Simulation summary

We ran r²SCAN+rVV10 on antipolar orthorhombic (Pbca) HfO$_2$ doped with 12.5 cat.% Tm, charge-compensated by oxygen vacancies on 3.12% of the O sites (cell and ions relaxed to zero stress, single Hf$_{28}$Tm$_4$O$_{62}$ SQS cell) and found that its mean Bader charge of Tm is 2.21 e, its mean Bader charge of Hf is 2.72 e and its mean Bader charge of O is -1.37 e.